Computed values

Q: What does r2SCAN+rVV10 give for a free-standing (010) slab of monoclinic (P21/c) Hf<sub>0.5</sub>Zr<sub>0.5</sub>O<sub>2</sub> with 6 cation layers (1 NH<sub>3</sub> adsorbed on each side of the slab per 27 Å² cell, alternating Hf and Zr cation planes) (remark: not checked against measurements; sensitive to the arrangement of H)?
A: The eff. coordination no., cation layer 1 from the higher-vacuum-level side is 6.2, the eff. coordination no., cation layer 2 from the higher-vacuum-level side is 6.7, the eff. coordination no., cation layer 3 from the higher-vacuum-level side is 6.8, the eff. coordination no., cation layer 4 from the higher-vacuum-level side is 6.8, the eff. coordination no., cation layer 5 from the higher-vacuum-level side is 6.7 and the eff. coordination no., cation layer 6 from the higher-vacuum-level side is 6.2.

Task: estimate the r2SCAN result for self-trapped holes (a peroxide at charge +2) in amorphous In-Ga-Zn oxide (In:Ga:Zn = 1:1:2) (charge +2, as a peroxide ion, with O bonded to Zn at 1.97 Å, Zn at 2.06 Å, In at 2.29 Å, and O bonded to Zn at 2.03 Å, In at 2.32 Å, In at 2.40 Å) (remark: a learned potential made the glass; the holes would rather be in the valence band).
Answer: d(O–O) 1.521 Å, maximum harmonic wavenumber ν̃_max of the defect atoms, host held fixed 798 cm⁻¹ and average Bader effective charge of the O in question -0.72 e

Q: What does PBEsol on HSE06 geometries give for the (P<sub>N</sub>–V<sub>N</sub>) defect complex in wurtzite GaN (charge 0, spin 1/2, about Cs symmetry, nucleus: P with 4 Ga at 2.21 to 2.26 Å, part of the defect, 3.57 Å from the atom with the most spin) (remark: the isotropic part lacks core polarization; in a test radical the isotropic part was over 25% off the all-electron value)?
A: The A<sub>iso</sub>(³¹P) is -12.7 MHz and the dipolar ³¹P hyperfine coupling T (A∥ = A<sub>iso</sub> + 2T) is -0.88 MHz.

Task: estimate the r2SCAN+rVV10 result for the band of the rock of GeH3 bonded to Ge (2 modes per cell) at the reacting site after the step GeH4(g) → GeH3* + H* (at the two atoms of one dimer (bare Si and bare Ge)) on otherwise H-passivated Si(001)-(2×1) surface (cell covering 2.4 square nanometres) (remark: the product may have lower forms).
Answer: harmonic vibrational frequency (intensity-weighted average) 461 cm⁻¹ and ν̃_harm with H replaced by ²H 338 cm⁻¹

Q: What does r2SCAN+rVV10 give for polar orthorhombic (Pca21) ZrO<sub>2</sub> with Sr on 6.25% of the cation sites and compensating vacancies on 3.12% of the O sites ((111) thin film under 0% epitaxial strain, equal biaxial, one Zr<sub>30</sub>Sr<sub>2</sub>O<sub>62</sub> SQS supercell, single-domain, Cartesian 1 along the longest lattice vector of the polar cell, 3 along +P with fluorite as the zero of polarization) (remark: not checked against measurements)?
A: The piezoelectric charge constant d<sub>33</sub>,f of a clamped film, perpendicular to the film plane is -3.88 pm/V.

Task: estimate the r2SCAN+rVV10 result for the reaction P=O + NH3 → P(NH2)-OH of one molecule with one P=O bond in Si<sub>28</sub>B<sub>6</sub>P<sub>4</sub>O<sub>75</sub> glass (a borophosphosilicate with Si, B and P in the atomic proportions 14:3:2) (at one 1.45 Å bond picked for a low transition state, with the attacked P bonded to O at 1.45, O at 1.56, O at 1.57 and O at 1.58 Å, and the double bond's O to P at 1.45 Å, the 1st of 2 such, with the molecule beside it, before it reacts) (remark: the glass is a bond-switching model).
Answer: partial charge of the attacked phosphorus from Bader analysis 3.77 e, net Bader charge on the double-bond oxygen -1.47 e, net atomic charge of the molecule's N from Bader analysis -1.19 e and QTAIM charge of the transferred H atom 0.39 e

Task: estimate the PBEsol result for Pca21-phase ZrO<sub>2</sub> with aluminum on 6.25% of its cation sites, 1.56% of its O sites vacant to compensate and a further 3.12% vacant without compensation (mechanically free, single Zr<sub>30</sub>Al<sub>2</sub>O<sub>61</sub> SQS, monodomain, long axis as 1, polarization as 3, sign of P taken from the fluorite reference) (remark: not checked against measurements).
Answer: C<sub>11</sub> 332 GPa, C<sub>22</sub> 357 GPa, C<sub>33</sub> 350 GPa, C<sub>23</sub> 126 GPa, C<sub>13</sub> 111 GPa and C<sub>12</sub> 139 GPa

Q: What does HSE06-D3//r2SCAN+rVV10 give for RuCp2 adsorbed on hydroxylated monoclinic HfO2(001), with 7.6 bridging OH per nm² (undissociated, 0.95 molecules/nm²) (remark: not checked against measurements)?
A: The binding energy to the surface (negative if bound) is -0.88 eV.

Task: estimate the ωB97M-V/SMD//B3LYP-D4 with 12 explicit outer waters result for [In(H<sub>2</sub>O)<sub>6</sub>]3+ + C<sub>2</sub>H<sub>4</sub>NO<sub>2</sub>- = [In(C<sub>2</sub>H<sub>4</sub>NO<sub>2</sub>)(H<sub>2</sub>O)<sub>4</sub>]2+ + 2 H<sub>2</sub>O (aqueous) (ligand, in any protonation state: glycinate) (remark: this method missed its lab check; the method's mean absolute error on like measurements is 1.8 log units).
Answer: log K for binding at 25 °C 9.1 and standard Gibbs energy of reaction (Δ<sub>r</sub>G°) at 25 °C -51.9 kJ/mol

Q: What does harmonic transition-state theory on optB88-vdW//rev-vdW-DF2 give for C<sub>2</sub>H<sub>2</sub>* → 2 CH* on N-precovered Rh(111) (4.0 N/nm²) (1.01 nm² of surface per periodic cell) (remark: the same calculation in rev-vdW-DF2 missed its lab check on clean surfaces' barriers; the saddle has no imaginary mode on a rigid slab; any barrier to entering the layer is left out; DFT didn't follow the whole path)?
A: The log10(reaction probability per collision from the gas) at 300 °C, site blocking by the layer ignored is 0.0.

Task: estimate the r2SCAN+rVV10//rev-vdW-DF2 result for cyclo[C(CCH)CCCHCH] adsorbed on Ir(211) (remark: the same calculation in rev-vdW-DF2 missed its lab check).
Answer: formation energy ΔE<sub>f</sub> with respect to gaseous CH<sub>4</sub> and H<sub>2</sub> 8.38 eV

Task: estimate the PBE0-D3(BJ)//ωB97X-D3(BJ) result for the gas-phase dissociative ionization e⁻ + In(O2CH) → In⁺ + O2CH + 2 e⁻ (remark: not checked against measurements).
Answer: thermochemical threshold at 0 K 10.12 eV

Q: What does r2SCAN-D4//PBE0-D3(BJ) give for the gas-phase reaction IrCp(CO)2 + H2 → IrH(CO)2 + CpH (remark: not checked against measurements)?
A: The reaction enthalpy change, ΔH<sub>rxn</sub> (298 K) is 201.2 kJ/mol.

Task: estimate the HSE06 ΔSCF on r2SCAN+rVV10 geometries result for a Cl atom (bonded to Al, and to Al of the surface) of intact adsorbed AlMe2Cl on amorphous Al<sub>2</sub>O<sub>3</sub> with a surface fluorine density of 7.2 nm⁻² (surface concentration Γ = 0.90 nm⁻²) (remark: not checked against measurements; one small patch, and a learned potential made the glass; the surface is metastable, as it has a lower form; a bond of the surface opens).
Answer: core-level Cl 2p3/2 binding-energy shift (relative to Cl bonded to Al in gaseous AlMe2Cl) 0.53 eV

Task: estimate the PBEsol ΔSCF on HSE06 geometries result for an N atom (bonded to 1 Si at 1.84 Å, 1 Al at 1.91 Å and 2 Ga at 1.98 to 2.06 Å; 5.1 Å from the defect's centre; 0.7 Å into the Al0.25Ga0.75N from the interface at the N face (000-1) of Al0.25Ga0.75N) at an N vacancy (charge +2; spin moment 1 μB; 1.8 Å into the amorphous Si3N4 from the interface at the N face (000-1) of Al0.25Ga0.75N) in a stack of Si<sub>3</sub>N<sub>4</sub> on polar Al<sub>0.25</sub>Ga<sub>0.75</sub>N surfaces (remark: atoms' shifts narrowly missed their lab check; one small model of the interface; not converged with the cell's size).
Answer: initial-state contribution to the N 1s core-level shift relative to the same atom without the defect 2.28 eV

Task: estimate the harmonic transition-state theory on RPBE//rev-vdW-DF2 result for SiCl<sub>3</sub>OH(a) → SiCl<sub>3</sub>(a) + OH(a) on the (110) face of CsCl-prototype RuSi terminated by both Ru and Si (remark: DFT didn't follow the whole path).
Answer: base-10 logarithm of the per-site reverse rate constant in s⁻¹ at 300 °C and unit coverages 0.3 and log10 of the reactive sticking probability at 300 °C -17.5

Q: What does CCSD(T)//ωB97X-D3(BJ) give for gaseous SiFI3 (name: fluorotriiodosilane) (remark: not checked against measurements)?
A: The vertical electron affinity (VEA) is 0.37 eV, the adiabatic electron affinity (AEA) is 1.56 eV and the VDE of the anion is 2.54 eV.

Task: estimate the HSE06+D3(BJ) result for an O dangling bond (backed by two Hf) near the interface of amorphous HfO2 on monolayer WSe2 (1.4 Å into the amorphous HfO2 from interface 2) (remark: one site in one model; one charge is only metastable; this method missed its lab check).
Answer: CTL (0/-1) referenced to the VBM of single-layer WSe<sub>2</sub> -1.15 eV

Q: What does CCSD(T)//ωB97X-D3(BJ) give for the formation of SiH<sub>2</sub>I and SiH<sub>3</sub>I from SiH<sub>2</sub>I<sub>2</sub> and SiH<sub>3</sub> via gas-phase abstraction (remark: the same calculation in ωB97M-V missed its lab check on activation energies; its basis overbinds saddles with such heavy atoms, so the barrier is probably too low)?
A: The H(TS) − H(separated reactants) at 298 K on the doublet (S = 1/2) surface is 29.7 kJ/mol.

Task: estimate the optB88-vdW//rev-vdW-DF2 result for C<sub>6</sub>H<sub>6</sub> adlayer on Si-terminated C54-TiSi<sub>2</sub>(111) (1.82 nm² of surface per periodic cell) (remark: not checked against measurements; a forced packing, past saturation).
Answer: average E<sub>ads</sub> at 4.4 adsorbates/nm², negative for exothermic adsorption 1.08 eV

Task: estimate the r2SCAN result for Zn solute at the Σ5(210)[001] STGB in bcc Mo (1 solute atom per 0.89 nm²) (remark: not checked against measurements).
Answer: surface segregation energy from a substitutional site in bulk Mo, solute at its most stable site on either fracture surface (negative if bound) -1.86 eV

Q: What does optB88-vdW//r2SCAN+rVV10 give for tetrakis(dimethylamido)hafnium adsorbed on a full inhibitor layer of pivalic acid (bound by tBuCOOH + NH2* → C5H9O2* + NH3; 3.4 per nm²), less one molecule per cell, on a-Si<sub>3</sub>N<sub>4</sub> surface bearing 4.3 NH<sub>2</sub> groups and 4.3 NH groups per nm² (cell footprint 1.16 nm²) (remark: not checked against measurements; one patch of a glass that a learned potential made; the slab has a lower form)?
A: The non-dissociative adsorption energy (negative if bound) is -1.08 eV.

Task: estimate the LC-ωPBE-D3(BJ)/SMD//B3LYP-D4 result for the wet-etch step in which aqueous OH⁻ and N(CH<sub>3</sub>)<sub>4</sub>⁺ together break the Si-O bond of the SiO<sub>2</sub> model Si(OH)F<sub>2</sub>-OSiH<sub>3</sub> (microsolvated by 3 additional H2O, c(preassociated etchant) = 1 mol/L, associative path) (remark: this method missed its lab check).
Answer: G(reactant complex) − G(separated reactants) at 25 °C -41.9 kJ/mol, free energy of TS1 with respect to the isolated reactants at 25 °C (Si–O formation with 2 H transfers) 17.4 kJ/mol, free energy ΔG of the reaction intermediate referenced to infinitely separated reactants (adduct, 25 °C) -56.8 kJ/mol, ΔG‡(TS2) with respect to the separated reactants for Si–O bond scission at 25 °C 3.9 kJ/mol and product-complex free energy at 25 °C, referenced to the free reactants -34.6 kJ/mol

Q: What does HSE06+rVV10 on r2SCAN+rVV10 geometries give for single Ir atom on free-standing monolayer 1H-MoSe<sub>2</sub> with a V_MoSe6 vacancy complex (one Mo and its six Se neighbours missing) (remark: the same calculation in r2SCAN+rVV10 missed its lab check; includes a lasting relaxation of the sheet; the empty opening is metastable)?
A: The E<sub>ads</sub> at the most favorable site, referenced to the isolated atom, positive for binding is 8.22 eV and the energy of the lowest-energy site referenced to the adatom on the pristine sheet is -5.42 eV.

Task: estimate the HSE06 result for Re<sub>Si</sub> in zincblende Si<sub>0.5</sub>Ge<sub>0.5</sub> [#216] (ordered alloy, total magnetic moment 1 μB for q = 0 and 0 μB for q = -1).
Answer: (0/−) acceptor level above the valence band 0.45 eV and (0/−) acceptor level below the conduction band 0.65 eV

Task: estimate the LAK on r2SCAN geometries result for an O atom (bonded to 1 In, 1 Ga and 1 Zn; 3.54 Å from the defect) at an O vacancy (charge 0; the missing O was bonded to 3 In and 1 Zn; nearest metals Zn at 1.7 Å, In at 1.8 Å, In at 2.2 Å, In at 2.6 Å and Zn at 3.5 Å) in amorphous In-Ga-Zn oxide (In:Ga:Zn = 2:1:1) (remark: such values missed their lab check; a learned potential made the glass).
Answer: ¹⁷O quadrupolar coupling constant C_Q 5.00 MHz

Task: estimate the ωB97M-V/C-PCM//B3LYP-D4 result for the aqueous cleavage of the Si-N bond of SiF3-NHSiH3 (a cluster model of silicon nitride) by F⁻ with NH4⁺ (3 further explicit waters, etchant at 1 mol/L, its parts already together, associative path) (remark: this method missed its lab check; in ωB97M-V/SMD it lies below a neighboring minimum, so is no barrier from that side).
Answer: Gibbs free energy change ΔG on going from the separated reactants to the second TS (Si–O bond formation) at 25 °C 3.2 kJ/mol and Gibbs energy ΔG of the 2-fold H-transfer transition state TS4 referenced to the separate reactants at 25 °C -29.7 kJ/mol

Task: estimate the HSE06 result for V<sub>Zn</sub> in InGaZnO<sub>4</sub> [#10] (Ga and Zn ordered in rows, charge -1, spin 1/2, about Cs symmetry, nucleus: In with 6 O at 2.13 to 2.23 Å, 2.21 Å from the atom with the most spin, mean of 2 alike) (remark: this charge is never the stable one; the isotropic part lacks core polarization).
Answer: indium-115 isotropic HFC constant -172 MHz and ¹¹⁵In dipolar hyperfine coupling T (A∥ = A<sub>iso</sub> + 2T) 1.31 MHz

Q: What does r2SCAN-D4//ωB97X-D3(BJ) give for RuH(PF<sub>3</sub>)<sub>4</sub> → Ru(PF<sub>3</sub>)<sub>4</sub> + H (gas phase) (remark: not checked against measurements)?
A: The dissociation energy at 0 K is 2.78 eV.

Q: What does rev-vdW-DF2 give for the reaction TiI4* + AlI2* → AlI3* + TiI3* on Al-terminated Al3Ti(110) (remark: this method puts whole depositions too far uphill)?
A: The reaction energy E<sub>rxn</sub>, non-interacting separate adsorbates is -0.07 eV.

Task: estimate the r2SCAN+rVV10//rev-vdW-DF2 result for the reaction Ni(CH3N(CH3)CH2C(CH3)O)* → Ni* + CH3N(CH3)CH2C(CH3)O* on Ni/Si-terminated NiSi(111) (remark: the same calculation in rev-vdW-DF2 missed its lab check; the barrier may be too low, as DFT didn't follow the whole path).
Answer: barrier height from the adsorbed reactant to the transition state 0.76 eV

Q: What does r2SCAN+rVV10 give for one triplet O2 molecule in vitreous Al<sub>2</sub>SiO<sub>5</sub> (static, min.-energy site, 1 cell, d(center–nearest atom) = 2.38 Å in pristine glass, min. contact d(O···Al) = 2.54 Å) (remark: a learned potential made the glass; bonds of the glass change; the search can miss sites where the gas takes an electron or reacts; counted from a lower form of the glass)?
A: The highest harmonic frequency of the guest (host atoms fixed) is 1580 cm⁻¹, the 2nd largest harmonic wavenumber of the guest species with the host immobilized is 230 cm⁻¹, the harmonic vibrational frequency of the guest's 3rd highest mode with the glass atoms frozen is 220 cm⁻¹, the rigid-host harmonic frequency ω of guest mode 4 (in descending order of frequency) is 190 cm⁻¹, the rigid-host harmonic frequency ω of guest mode 5 (in descending order of frequency) is 120 cm⁻¹ and the rigid-host harmonic frequency ω of guest mode 6 (in descending order of frequency) is 90 cm⁻¹.